First-principles data

[AM05] Ti6AuIn (Pm-3), at 1.5 GPa: volume per atom = 16.4 Å³/atom
[MACE-MPA-0 (machine-learned potential)] monoclinic Cu2CdSnS3Se (Cc, #9): volume per atom = 22.7 Å³/atom